amorphous In-Ga-Zn-O (In:Ga:Zn = 1:3:2), O atom (bonded to 1 Ga and 2 Zn; 2.67 Å from the defect) at an O vacancy holding one H (charge +1; as H on metal; the missing O was bonded to 1 In and 3 Ga; nearest metals Ga at 1.6 Å, Ga at 2.3 Å, In at 2.4 Å, Ga at 2.5 Å and Ga at 3.1 Å)
functional: LAK on r2SCAN geometries
remark: such values missed their lab check; a learned potential made the glass; the sign means little, as η is near 1
quadrupole coupling C_Q of ¹⁷O: -3.92 MHz

2H-MoS$_{2}$ in P6$_{3}$/mmc, point defect $\mathrm{Ag_{Mo}}$
functional: r2SCAN+rVV10 with HSE06 band edges
zero phonon line (electron capture at charge 0): 0.84 eV
relaxation energy (electron capture at charge 0): 0.03 eV
emission width at 300 K (electron capture at charge 0): 0.10 eV

amorphous HfO2 with 6.7 OH per nm², reaction O-H* + MoO2Cl2 → O-MoO2Cl* + HCl, 1.19 nm² cell, gas at 10 Pa
functional: transition-state theory on rev-vdW-DF2//r2SCAN+rVV10
remark: this method missed its lab check on sticking probabilities; a lower path may exist; one patch of a glass that a learned potential made; with estimated vibrations
log10 of the net rate per site in s⁻¹, ignoring competing reactions (150 °C): 4.2
log10 of the net rate per site in s⁻¹, ignoring competing reactions (250 °C): 4.2
log10 of the net rate per site in s⁻¹, ignoring competing reactions (350 °C): 4.2
log10 of the net rate per site in s⁻¹, ignoring competing reactions (450 °C): 4.0

the gas-phase dissociative ionization e⁻ + GeBrI → GeBr⁺ + I + 2 e⁻
functional: CCSD(T)//ωB97X-D3(BJ)
remark: not checked against measurements
thermochemical threshold energy at 0 K: 9.96 eV

diamond cubic Si, $\mathrm{Vac_{Si}}$-$\mathrm{H_{i}}$ complex, total magnetic moment 0 μB for q = +1 and 1 μB for q = 0
functional: HSE06 hybrid DFT
remark: such values missed their lab check
emission width at 0 K (electron capture at charge +1): 0.12 eV

TaN in P$\bar{6}$m2, ruthenium diffusing by the vacancy mechanism, substituting for Ta, as a complex with a vacant Ta site
functional: PBEsol on r2SCAN geometries
remark: not checked against measurements; activation energies built on it missed their lab check
migration barrier (within the (001) plane): 3.86 eV
upper bound on the migration barrier (in all three dimensions): 4.75 eV
top of the highest hop in which the guest moves (above the lowest guest-vacancy pair): 3.46 eV

bixbyite In$_{2}$O$_{3}$, vanadium-for-indium substitution, In site in a shell of 6 O, mean radius 2.19 Å, charge states +2 and +1 with net moments of 0 μB and 1 μB respectively
functional: DD-r2SCAN
remark: such barriers missed their lab check, and real ones can be far lower
classical capture barrier from the configuration-coordinate curves (electron capture at charge +2): 0.04 eV
Marcus capture barrier (electron capture at charge +2): 0.07 eV

non-crystalline Si$_{3}$N$_{4}$ with 4.3 surface NH$_{2}$ and 4.3 surface NH per square nanometer, reaction Mo(CO)6 → Mo(CO)5* + CO, 1.16 nm² surface unit cell, gas-phase pressure of 10 Pa
functional: transition-state theory on HSE06-D3(BJ)//r2SCAN+rVV10
remark: not checked against measurements; its edge-sharing tetrahedra may be unusually reactive; one patch of a glass that a learned potential made; the slab has a lower form
Arrhenius activation energy of desorption of the gaseous product (250 °C): 0.26 eV
log10 of the rate constant of desorption of the gaseous product in s⁻¹ (250 °C): 11.9

gas-phase dissociation MoCl5(NHMe2) → MoCl5 + HNMe2
functional: ωB97M-V//ωB97X-D3(BJ)
remark: not checked against measurements
bond dissociation energy at 0 K: 1.18 eV

the gas-phase dissociative electron attachment e⁻ + CFCl2 → CFCl + Cl⁻
functional: B2GP-PLYP-D3(BJ)//ωB97X-D3(BJ)
remark: not checked against measurements
thermochemical threshold energy at 0 K: -0.95 eV

corundum (Al$_{2}$O$_{3}$), $\mathrm{C_{Al}}$-$\mathrm{F_{O}}$ complex, in the q = 0 charge state
functional: r2SCAN meta-GGA
Bader charge of O (one atom 1.5 Å from the defect's centre): -1.40 e
Bader charge of O (one atom 1.6 Å from the defect's centre): -1.41 e
Bader charge of O (one atom 2.2 Å from the defect's centre): -1.40 e
Bader charge of Al (one atom 2.3 Å from the defect's centre): 2.52 e
Bader charge of O (one atom 2.3 Å from the defect's centre): -1.64 e
Bader charge of O (one atom 2.4 Å from the defect's centre): -1.64 e

alpha-quartz SiO$_{2}$, point defect $\mathrm{Ir_{i}}$, charge +1, spin 1, about C2 symmetry, nucleus: Si with 4 O at 1.59 to 1.67 Å, 2.87 Å from the atom with the most spin, mean of 2 alike
functional: PBEsol on HSE06 geometries
remark: the isotropic part lacks core polarization
isotropic ²⁹Si hyperfine coupling a: 1.57 MHz
axial ²⁹Si hyperfine coupling b (A∥ = a + 2b): -0.45 MHz

wurtzite GaN, point defect $\mathrm{K_{Ga}}$, total magnetic moment 1 μB for q = +1 and 2 μB for q = 0
functional: r2SCAN meta-GGA
remark: the spin is unsure; may be a broken-symmetry spin state; such barriers missed their lab check, and real ones can be far lower
classical capture barrier from the configuration-coordinate curves (hole capture at charge 0): 0.01 eV
Marcus capture barrier (hole capture at charge 0): 0.00 eV

isolated neutral H–In atom pair, different orbitals for different spins, lowest state found
functional: scalar-relativistic Hartree-Fock
remark: unlike r2SCAN's
net number of unpaired spins (0.9 Å apart): 2

dissociative ionization of gaseous CF$_{2}$CFCF$_{2}$ into CF$_{2}$CFCF + F⁺ + 2 e⁻ by electron impact, parent molecule: pentafluoroallyl radical
functional: PBE0-D3(BJ)//ωB97X-D3(BJ)
remark: not checked against measurements
thermochemical threshold energy at 0 K: 22.01 eV

cyclo[C(CHCH3)CHCHCHCHCH] adsorbed on Ru(0001)
functional: RPBE//rev-vdW-DF2
remark: the same calculation in rev-vdW-DF2 missed its lab check
formation energy (against CH4(g) and H2(g)): 8.13 eV